DFT results

Si5C3Ge2 (I-4m2), +3.6% uniaxial strain along [001]; r²SCAN; density of states within about 0.2 eV of the Fermi level 0.216 states/eV per atom
tantalum digermanide (I4/mmm), +1% uniaxial strain along [100]; LDA; density of states within about 0.2 eV of the Fermi level 0.268 states/eV per atom; mean Fermi velocity 7.939 10⁵ m/s; energy relative to the unstrained cell 0.995 meV/atom; uniaxial stress, positive in tension 2.109 GPa